At the ωB97M-V/SMD//B3LYP-D4 with no outer waters and a literature proton hydration energy level, the reaction [Cu(C2H8N2)(H2O)3]²⁺ ⇌ [Cu(C2H8N2)(OH)(H2O)2]⁺ + H⁺ in aqueous solution (ligand, in any protonation state: ethylenediamine) (remark: this method missed its lab check; the method's mean absolute error on like measurements is 4.1 log units) shows a −log₁₀ Ka (T = 25 °C) of 5.7 and a standard-state reaction Gibbs free energy (25 °C) of 32.6 kJ mol⁻¹.
According to transition-state theory on rev-vdW-DF2 with r²SCAN+rVV10's prefactor, a C monomer on bare GaN(10-10) (remark: the same calculation in r2SCAN+rVV10 missed its lab check on barriers; the adatom is metastable, as it's lower once it enters or rearranges the surface) has a single-path hopping rate in the second most favourable direction at 25 °C of 7.4e-40 s⁻¹, a single-path hopping rate in the second most favourable direction at 100 °C of 2e-29 s⁻¹, a single-path hopping rate in the second most favourable direction at 250 °C of 1.6e-17 s⁻¹ and a single-path hopping rate in the second most favourable direction at 400 °C of 6.5e-11 s⁻¹.
According to r2SCAN, slip by 1/3[-12-10] on the (10-11) plane in hexagonal Zn (zinc) in P6_3/mmc, hexagonal (remark: not checked against measurements) has an unstable stacking fault energy γ_usf with relaxation only normal to the slip plane of 598 mJ/m², a fractional slip displacement at the energy maximum, relaxed only along the plane normal of 0.5 and an ideal shear strength (atoms relaxed only normal to the slip plane) of 7.86 GPa.
According to r2SCAN, an In atom (neighbours O at 2.03, 2.14, 2.14 and 2.27 Å; H at 1.87 Å; nearest metal Zn at 3.19 Å; 1.87 Å from the defect) at an O vacancy holding one H (charge 0; as H on metal; the missing O was bonded to 2 In and 1 Zn; nearest metals Zn at 1.9 Å, In at 2.2 Å, In at 2.2 Å, In at 3.2 Å and Zn at 3.2 Å) in low-density a-InGaZnO4 (ρ = 5.53 g/cm³) (remark: not checked against measurements; a learned potential made the glass; it may ionize in a larger cell; this method's Ga and In couplings were 30 to 70% too small in two measured radicals; the isotropic part lacks core polarization; this form is never the stable one in HSE06) has a ¹¹⁵In hyperfine tensor average (Axx + Ayy + Azz)/3 of 150 MHz, an A_min(¹¹⁵In) (hyperfine principal value of smallest magnitude) of 140 MHz, an A_mid(¹¹⁵In) (hyperfine principal value of intermediate magnitude) of 140 MHz and an A_max(¹¹⁵In) (hyperfine principal value of largest magnitude) of 171 MHz.
At the rev-vdW-DF2 level, an ordered monolayer of the phosphonic acid C18H39O3P (R-PO(OH)2 → RPO3H* + H*, R = octadecyl, H* on a surface anion) on clean alpha-Al2O3 (0001) (3.41 molecules per nm², 2 per cell) (remark: this kind of calculation missed its lab check; such tilts were far too large; protons moved, so the layer isn't quite the equation's product; includes a rearrangement of the surface) shows a mean θ_tilt (tail axis to surface normal) of 53 degrees.
At the PBE0-D3(BJ) level, the gas-phase reaction Co(CF3)(CO)4 → Co(CO)4 + CF3 shows a length of the Co-C bond to the dissociating ligand before dissociation of 1.972 Å, an overall Wiberg-Mayer bond order between the leaving ligand and the rest of the complex of 0.55, a relaxed bond stiffness (inverse compliance) of the bond being cleaved of 190 N/m, a q_Bader(leaving ligand) in the reactant of -0.36 e and a vertical electronic dissociation energy (unrelaxed fragments) of 233 kJ mol⁻¹.
According to LDA, monoclinic (P21/c) Hf0.5Zr0.5O2 with Y on 12.5% of the cation sites, Ti on 6.25% of the cation sites and compensating vacancies on 3.12% of the O sites (stress-free, one quasi-random Hf13Zr13Y4Ti2O62 cell) has an orientationally averaged static dielectric constant, clamped cell of 18.8, a smallest principal component of the clamped static dielectric tensor of 15.4, an intermediate principal clamped static permittivity ε^S of 19.5 and a highest principal static relative permittivity at constant strain of 21.4.
According to LDA, polar orthorhombic (Pca21) ZrO2 with Ba on 6.25% of the cation sites and compensating vacancies on 3.12% of the O sites (stress-free, one quasi-random Zr30Ba2O62 cell, single domain, axis 1 the long one and 3 along the polarization as counted from fluorite) (remark: not checked against measurements) has a piezoelectric stress constant e33 of -1.94 C m⁻², a piezoelectric stress constant e31 of -1.13 C m⁻², a piezoelectric stress constant e32 of -2.17 C m⁻², a piezoelectric stress constant e15 of -0.20 C m⁻² and a piezoelectric stress constant e24 of 0.57 C m⁻².
According to r2SCAN, vacancy-assisted diffusion of substitutional copper on calcium sites in cubic CaF2 (calcium fluoride) in Fm-3m, cubic (path: the lowest for long-range travel, charge -2) (remark: a rival form or path lies close; the supercell may bias an open shell's anisotropy; not checked against measurements) has a strain derivative of the migration barrier for biaxial strain in the (001) plane (tensile positive), minimum over orientations of -163 meV/%, a rate of change of the diffusion barrier with equibiaxial tensile strain in the (001) plane, highest value over orientations of 0 meV/%, a lower limit over orientations of the slope of hopping barrier versus tensile strain, uniaxial loading along [110] of -100 meV/% and an upper limit over orientations of the slope of hopping barrier versus tensile strain, uniaxial loading along [110] of 61 meV/%.
At the r²SCAN with half a core hole level, an O atom (neighbours Zn at 2.03 Å (which has 4 O), In at 2.09 Å (5 O), In at 2.19 Å (6 O), In at 2.27 Å (6 O)) in a-In-Zn-O (cation ratio In:Zn = 1:1) (defect-free, quenched sample 1, 1 eV broadening, energy scale calibrated to ZnO's measured peak) (remark: not checked against measurements; a learned potential made the glass) shows an O K-edge absorption cross section at the 1st of 3 peaks of 1.08 Mb, an O K-edge absorption cross section at the 2nd of 3 peaks of 0.80 Mb and a σ_abs at the 3rd of 3 O K-edge peaks of 0.94 Mb.
According to r2SCAN, tetragonal (P42/nmc) Hf0.5Zr0.5O2 with Si on 3.12% of the cation sites and uncompensated vacancies on 1.56% of the O sites (stress-free, one quasi-random Zr16Hf15SiO63 cell) (remark: not checked against measurements) has an average ion-clamped dielectric constant ε∞ of 5.04.
At the DD-PBE0 on HSE06 geometries level, an oxygen monovacancy (V_O) in orthorhombic Si2N2O (disilicon dinitride oxide) in Cmc2_1, orthorhombic (charge -1, spin 1/2, about C1 symmetry, nucleus: Si with 1 O at 1.63 Å and 3 N at 1.72 to 1.74 Å, 4.85 Å from the atom with the most spin) shows a ∫(ρ↑ − ρ↓) dV over the atom's Voronoi cell of 0.010 electrons.